Calculated properties

When a (112̄0) slab of trigonal CsCaSbCl₆ (P312) (film thickness 3.5 Å) is calculated with optPBE-vdW, the CBM depth below vacuum is 4.17 eV.

When a two-dimensional crystal of rhombohedral silicon phosphide (R3̄m) (2 ML) is calculated with HISS, the CBM depth below vacuum is 3.96 eV.